Computed values

Q: What does r2SCAN+rVV10 give for a shorted capacitor of polar (Pca21) Hf0.5Zr0.5O2 (111) between Ru(0001) electrodes (6 cation planes thick, ordered alloy, at -2% biaxial strain, hcp Ru strained to fit the film, abrupt single-domain model, polarization counted from cubic fluorite) (remark: not checked against measurements)?
A: The out-of-plane polarization at the film center normalized to the bulk value is 108 %.

Task: estimate the DFT-HSE06 result for C substitutional at the Sn site of freestanding single-layer 1T-SnS2 (remark: not checked against measurements).
Answer: formation energy when neutral (from graphite and α-Sn) 4.59 eV

Task: estimate the DFT (LDA) result for Hf0.5Zr0.5O2:Sc (Pca2₁, 12.5% cation-site substitution, 3.12% of O sites vacant for charge balance) ((111) film, -2% biaxial strain, Hf14Zr14Sc4O62 SQS cell, single domain, axis 1 = long axis, axis 3 ∥ P (fluorite reference)) (remark: not checked against measurements; the polar phase is strongly distorted).
Answer: elastic tensor component C11 356 GPa, elastic tensor component C22 444 GPa, elastic tensor component C33 460 GPa, elastic tensor component C23 158 GPa, elastic tensor component C13 145 GPa and elastic tensor component C12 172 GPa

Task: estimate the RPBE//rev-vdW-DF2 result for SiIOC(CH3)(CHC(CH3)(O)) adsorbed on Co/Si-terminated CoSi2(110) (remark: the same calculation in rev-vdW-DF2 missed its lab check).
Answer: formation energy w.r.t. CH4(g), H2O(g), SiH4(g), HI(g) and H2(g) 5.00 eV

Q: What does r2SCAN+rVV10 give for polar orthorhombic (Pca21) HfO2 with Y on 12.5% of the cation sites and compensating vacancies on 3.12% of the O sites, with the dopants filling adjacent cation planes in turn, normal to the polar phase's c axis (stress-free, Hf28Y4O62 cell, single domain, axis 1 the long one and 3 along the polarization as counted from fluorite) (remark: a more distorted form of the stress-free polar phase is lower)?
A: The clamped-ion piezoelectric coefficient e33 is 0.53 C m⁻², the internal-relaxation part of the piezoelectric stress coefficient e33 is -1.66 C m⁻² and the clamped-ion elastic constant C33 is 441 GPa.

Q: What does transition-state theory on r2SCAN+rVV10 give for one CH4 molecule in OSG network (SiCOH) of composition Si22C22O33H66 with as many CH3 groups as silicon atoms (at the bottleneck of one simulation cell, centered 1.79 Å from the nearest atom of the unperturbed glass, shortest guest–host contact H···O 2.25 Å) (remark: not checked against measurements; the glass is a bond-switching model; one of the path's saddles is unconfirmed, so the barrier may be too low; a lower path may be missing; uncertain by an order of magnitude or more; a real film may be far more permeable)?
A: The log10 of that cell's dilute-gas permeability in mol/(m s Pa) at 25 °C is -21.0, the log10 of that cell's dilute-gas permeability in mol/(m s Pa) at 200 °C is -18.6 and the log10 of that cell's dilute-gas permeability in mol/(m s Pa) at 400 °C is -17.3.

Task: estimate the optB88-vdW//rev-vdW-DF2 result for the reaction Al(CH3CH(CH2)CH3)2* + Ti(N(CH3)2)2Cl2* → Al(CH3CH(CH2)CH3)2Cl* + Ti(N(CH3)2)2Cl* on Al-terminated γ-TiAl(110) (remark: the same calculation in rev-vdW-DF2 missed its lab check).
Answer: barrier height from the separately adsorbed reactants 0.50 eV

Task: estimate the optB88-vdW//rev-vdW-DF2 result for O atom adsorbed on Ru(10-15) at an O precoverage of 5.9 nm⁻² (lateral cell area: 1.69 nm²) (remark: the same calculation in rev-vdW-DF2 missed its lab check on clean surfaces; the search may have missed a lower arrangement of the layer).
Answer: formation energy relative to H2O(g) and H2(g) -0.06 eV

Task: estimate the r2SCAN+rVV10 result for hexagonal wurtzite Al0.67Sc0.33N with a cation-site Ca fraction of 2.08% and an anion-site O fraction of 2.08% (zero stress, single Al31Sc16CaN47O SQS, monodomain state) (remark: this method missed its lab check).
Answer: piezoelectric strain coefficient d33 27.1 pm/V, piezoelectric strain coefficient d31 -9.7 pm/V, piezoelectric strain coefficient d15 -2.5 pm/V and thin-film piezoelectric coefficient d33,f along c, substrate-clamped 13.83 pm/V

Q: What does PBE0-D3(BJ)//ωB97X-D3(BJ) give for the process SiHFI(g) + e⁻ → SiFI(g) + H⁺(g) + 2e⁻ (remark: not checked against measurements)?
A: The thermochemical onset at 0 K is 15.65 eV.

Task: estimate the r2SCAN with semicore states result for an O atom (bonded to 2 Ga and 1 Zn at 1.87 to 1.89 Å) in amorphous Ga-Zn-O with Ga:Zn = 1:1 (pristine structure from quench run 2) (remark: such values missed their lab check; a learned potential made the glass).
Answer: C_Q(¹⁷O) 4.95 MHz

Q: What does ωB97X-D3(BJ) give for gaseous ZnMe(SH)⁺ (doublet, cation of: methyl(sulfanyl)zinc)?
A: The Hirshfeld partial charge on zinc is 0.61 e, the charge on the methyl ligand from Hirshfeld population analysis is -0.05 e, the Hirshfeld partial charge of the hydrosulfido ligand is 0.43 e, the unpaired spin population on zinc from Hirshfeld analysis is 0.04, the Hirshfeld-partitioned spin population of the methyl fragment is -0.01 and the Hirshfeld spin population on the sulfanyl ligand is 0.97.

Task: estimate the dielectric-dependent range-separated hybrid r2SCAN result for a vacancy of Te beside a vacancy of Te across the layer in free-standing monolayer 2H-MoTe2.
Answer: thermodynamically stable charge state with the Fermi level at mid-gap 0.00 e, upper end of the range of stable charges 0.00 e and q_min (stable charge states) -1 e

Task: estimate the ωB97M-V/C-PCM//B3LYP-D4 result for the aqueous cleavage of the Si-N bond of Si(CH2SiH3)(OH)2-NHSiH3 (a cluster model of SiCN) by HF2⁻ (3 further explicit waters, etchant at 1 mol/L, associative path) (remark: this method missed its lab check; the change with temperature is unreliable; ωB97M-V's Si-N barriers are far below those from measured etch rates).
Answer: common logarithm of the transition-state theory (TST) rate per bond per second in 1 molar etchant at 80 °C -0.2

Q: What does transition-state theory on optB88-vdW//r2SCAN+rVV10 give for the reaction N-H* + HfCl4 → N-HfCl3* + HCl on β-Si3N4(0001) with 6.0 OH and 6.0 NH per nm² (1.50 nm² cell, gas at 10 Pa) (remark: r2SCAN+rVV10 missed its lab check on sticking probabilities; a higher saddle may lie on the way; a lower path may exist; includes a surface proton's move; other bonds change too; the slab has a lower form; with estimated vibrations)?
A: The log10 of the rate constant from the adsorbed state in s⁻¹ at 250 °C is -12.0.

Task: estimate the HSE06 on r2SCAN geometries result for an O atom (bonded to 2 Ga and 1 Zn; 3.94 Å from the defect) at interstitial H (charge +1; as a hydroxyl; nearest metals Ga at 2.3 Å, Ga at 2.6 Å, In at 2.7 Å, Ga at 2.9 Å and Ga at 3.1 Å) in amorphous InGaZnO4 of low density (4.75 g/cm³) (remark: such values missed their lab check; a learned potential made the glass; includes a lasting rearrangement of the glass).
Answer: C_Q(¹⁷O) 4.95 MHz

Q: What does RPBE give for F at the asymmetric 31° grain boundary (-5 -3 4)/(-3 2 1) in θ-CuAl2 (lowest arrangement found, 3.63 solute atoms per nm²) (remark: not checked against measurements; the solute changed the boundary's structure; may depend on the cell's size)?
A: The average segregation energy per solute atom relative to the most stable site in bulk CuAl2 (negative if bound) is -0.63 eV.

Q: What does HSE06//r2SCAN+rVV10 give for the removal of one surface atom as SiF4(g) on H-capped Si(100)-(2×1) dimer surface, one H per dimer atom, after F substitution of 6.8 H per square nanometre (A = 1.18 nm² per surface cell) (remark: not checked against measurements; an upper bound)?
A: The lowest removal energy found among the sites, with any ligands supplied by the surface is 4.15 eV.

Task: estimate the rev-vdW-DF2 result for Si-terminated TaSi2(10-12) with an adlayer of OH (lateral cell area: 1.53 nm²) (remark: the surface itself rearranges; may be far too high, as forms that rebuild the surface were set aside).
Answer: work function of the adsorbate-covered surface at 13.8 per nm² 3.98 eV, mean Bader partial charge summed over each adsorbate, at 13.8 adsorbates per square nanometer -0.80 e, work function of the adsorbate-covered surface at 17.7 per nm² 3.07 eV and mean Bader partial charge summed over each adsorbate, at 17.7 adsorbates per square nanometer -0.81 e

Q: What does rev-vdW-DF2//r2SCAN+rVV10 give for the reaction HF(g) → HF(surface, split or whole) on fluorinated TiO2(110) (rutile, rearranged, with terminal F and μ-F) + 3.5 adsorbed HF per nm² (A = 1.15 nm² per surface cell) (remark: not checked against measurements; a rebuilt layer, which a real surface needn't reach; sensitive to the slab's thickness)?
A: The average reaction energy from zero to this coverage is -0.83 eV and the mean reaction energy between 1.7 nm⁻² and this coverage is -0.82 eV.

Task: estimate the DD-PBE0 on r2SCAN+rVV10 geometries result for anatase TiO2 with 1 Ti replaced by Zn plus 1 Zn interstitial per 8 f.u. (stress-free P1 structure, lowest-energy arrangement identified) (remark: not checked against measurements).
Answer: theoretical VBM–CBM gap 3.53 eV

Q: What does transition-state theory on HSE06-D3(BJ)//r2SCAN+rVV10 give for the reaction C (second layer) + Si (top layer) → C (top layer) + Si (second layer) (direct exchange between the top two layers; the two bonded atoms swap places directly, with no adatom or vacancy to help) on biaxially strained (+1.5%) clean Si(001)-(2×1) (lateral cell area of 2.44 nm²) (remark: not checked against measurements; its electronic state is in doubt)?
A: The log₁₀ of the first-order rate constant for crossing the barrier from an intermediate, in s⁻¹, at 400 °C is 1.4, the log₁₀ of the first-order rate constant for crossing the barrier from an intermediate, in s⁻¹, at 600 °C is 4.1, the log₁₀ of the first-order rate constant for crossing the barrier from an intermediate, in s⁻¹, at 800 °C is 5.8 and the log₁₀ of the first-order rate constant for crossing the barrier from an intermediate, in s⁻¹, at 1000 °C is 7.0.

Q: What does HSE06 on r2SCAN geometries give for P42/mnm SnO2 with [Sb_Sn] = 1.1×10²¹ cm⁻³ (4.17% of Sn sites) (without spin-orbit coupling, periodic arrangement of neutral dopant atoms, undoped bulk r2SCAN cell dimensions) (remark: not checked against measurements)?
A: The band velocity at EF normalised to the undoped value after correction for band folding by the dopant array is 1.03, the unfolded spectral weight at the Fermi wave vector kF is 94 %, the fraction of the band's weight on antimony at the Fermi surface is 7.1 % and the replaced-atom character of the undoped band at the Fermi surface is 2.3 %.

Q: What does r2SCAN+rVV10 give for the Cl_{i} defect in 2H-tungsten(IV) selenide?
A: The Bader charge of the Cl atom in charge state +1 is -0.27 e and the Bader charge of the Cl atom in charge state -1 is -0.58 e.